1. InGaP2 in Cmmm: DFT-HSE06 (remark: doubtful: it includes the strain energy of another functional's geometry) energy of mixing from GaP and InP in the P42/mnm structure 16.85 meV/atom